First-principles data

BeCd4Se2Te3 [Cm]
functional: GGA-PBEsol
m<sub>e</sub>*: 0.08 m_e

Sn2P2IBr [Cm]
functional: GGA-PBEsol
m<sub>e</sub>*: 0.34 m_e

zinc-blende scandium(III) nitride
functional: DFT-LDA
remark: doubtful
m<sub>e</sub>*: 0.83 m_e

4H-gallium monoselenide, two-dimensional (2D) nanosheet, N = 2 layers
functional: rev-vdW-DF2
m<sub>e</sub>*: 0.13 m_e

Cu<sub>3</sub>VSeS<sub>3</sub> [R3m]
functional: GGA-PBE
m<sub>e</sub>*: 1.74 m_e

ordered ZrS<sub>0.5</sub>Se<sub>1.5</sub> [Cm], two-dimensional (2D) nanosheet, 1-layer slab
functional: r²SCAN+D3(BJ)
m<sub>e</sub>*: 0.43 m_e

B<sub>6</sub>AsP<sub>2</sub>Sb<sub>3</sub> [P31m]
functional: GGA-PBEsol
remark: doubtful: the gap is so narrow that the bands may be inverted
m<sub>e</sub>*: 0.35 m_e

ordered Na<sub>0.5</sub>Li<sub>0.5</sub>Ta<sub>0.5</sub>Nb<sub>0.5</sub>O<sub>3</sub> [R3]
functional: GGA-PBEsol
m<sub>e</sub>*: 1.15 m_e

ordered Sb<sub>2</sub>S<sub>1.5</sub>Se<sub>1.5</sub> [P2/m], two-dimensional (2D) nanosheet, 1-layer slab
functional: PBE+D3(BJ)
m<sub>e</sub>*: 0.15 m_e

β-anhydrous magnesium chloride [P-3m1], two-dimensional (2D) nanosheet, 1-layer slab
functional: DFT-LDA
m<sub>e</sub>*: 0.38 m_e

ordered Sn<sub>0.5</sub>Si<sub>0.25</sub>Ge<sub>0.25</sub>O<sub>2</sub> [Pmmm]
functional: DFT-LDA
m<sub>e</sub>*: 0.22 m_e

ordered InSe<sub>0.5</sub>S<sub>0.5</sub> [R3m]
functional: PBE+D3(BJ)
m<sub>e</sub>*: 0.11 m_e

rucklidgeite (PbBi<sub>2</sub>Te<sub>4</sub>), two-dimensional (2D) nanosheet, N = 2 layers
functional: r²SCAN+rVV10
m<sub>e</sub>*: 0.11 m_e

In3Al2GaN6 [Cm]
functional: r²SCAN
m<sub>e</sub>*: 0.16 m_e

ordered Hf<sub>0.5</sub>Zr<sub>0.5</sub>SnS<sub>4</sub> [C2/m]
functional: GGA-PBEsol
remark: doubtful: the result may have an error that comes from the set-up or the analysis
m<sub>e</sub>*: 0.28 m_e

S (elemental sulfur) [P3<sub>1</sub>21]
functional: DFT-LDA
remark: doubtful: it relaxed to a cell whose proportions differ from the given one's by over 8%
m<sub>e</sub>*: 1.02 m_e

CdCl<sub>2</sub> (cadmium dichloride) [R-3m], two-dimensional (2D) nanosheet, 1-layer slab
functional: PBE+D3(BJ)
m<sub>e</sub>*: 0.47 m_e

trigonal antimony(III) iodide, two-dimensional (2D) nanosheet, 1-layer slab
functional: DFT-LDA
m<sub>e</sub>*: 0.41 m_e

HgZn<sub>2</sub>SeTe<sub>2</sub> [Imm2]
functional: GGA-PBEsol
remark: doubtful: the gap is so narrow that the bands may be inverted
m<sub>e</sub>*: 0.03 m_e

ordered Sc<sub>0.6</sub>Al<sub>0.2</sub>In<sub>0.2</sub>N [Cm]
functional: r²SCAN
m<sub>e</sub>*: 0.51 m_e

Ga<sub>3</sub>SeS<sub>2</sub> [C2/m]
functional: PBEsol+D3
m<sub>e</sub>*: 0.15 m_e

Sc<sub>4</sub>AlInN<sub>6</sub> [C2/m]
functional: GGA-PBEsol
m<sub>e</sub>*: 0.40 m_e

ordered Sn<sub>1.5</sub>Si<sub>1.5</sub>N<sub>4</sub> [Pm]
functional: GGA-PBEsol
m<sub>e</sub>*: 0.29 m_e

CdInAlO<sub>4</sub> [R3m]
functional: GGA-PBE
m<sub>e</sub>*: 0.21 m_e